OsU2C2 (I4/mmm) (+3.6% biaxial strain in the (001) plane) was studied in r2SCAN (remark: doubtful), where its volume per atom equals 15.7 A^3/atom.
LaPd4Al3 (C2/m) (-2% biaxial strain in the (0001) plane) was studied in PET-OMat-S (machine-learned potential), where its volume per atom equals 17.6 A^3/atom.
Within PET-MAD-S 1.6 (machine-learned potential), ZnPo (P63mc) is found to have a lowest optical-branch frequency at the BZ center (negative for an imaginary mode) of 34.78 cm^-1.
GaCu6Sb (Pmm2) was studied in LDA, where its volume per atom equals 12.9 A^3/atom.
Li3Pd7 (C2/m) (on the lattice of Ni7Li3) was studied in r2SCAN (remark: doubtful: a control may not isolate what it is meant to, or may not be quite as described), where its density of electronic states g(E) within roughly 0.2 eV on either side of the Fermi level equals 0.570 states/eV per atom.
C12H12S4 (P21/c) was studied in rVV10, where its directionally averaged hole effective mass (harmonic mean) equals 0.903 mₑ.
C18H8N4O2 (C2/m) (at 2 GPa) was studied in HSE06+D3 (remark: doubtful), where its average electron effective mass equals 1.25 mₑ.
Within SCAN, Nb3SrBa2O9 (Cmmm) is found to have a density of electronic states g(E) within roughly 0.4 eV on either side of the Fermi level of 0.241 states/eV per atom.
Within AM05, CoBaC2O6 (R-3m) (no spin) is found to have a density of electronic states g(E) within roughly 0.4 eV on either side of the Fermi level of 0.617 states/eV per atom.
Within rev-vdW-DF2, beta-tin(II) sulfide (+0.8% uniaxial strain along [010]) is found to have a median energy of optical transitions of 2.493 eV, an energy difference ΔE with respect to the unstrained lattice of 0.204 meV/atom and a σ_uniaxial (tensile > 0) of 0.407 GPa.
ZnPd4Sr2Ge3 (P-4m2) (on the lattice of Sr2Pd4ZnSi3) was studied in SevenNet-0 (machine-learned potential), where its c44 equals 21.18 GPa, its Poisson's ratio (Voigt–Reuss–Hill average) equals 0.433, its v_L (polycrystal) equals 4.079 km s⁻¹, its aggregate shear-wave velocity V_S equals 1.403 km s⁻¹ and its Θ_D (elastic) equals 177.7 K.
Within PBEsol, ZnHg2Cd2Se3S2 (Cm) (+1% biaxial strain in the (100) plane) is found to have an energy difference ΔE with respect to the unstrained lattice of 1.153 meV/atom and a mean in-plane stress σ_∥ (positive = tensile) of 0.781 GPa.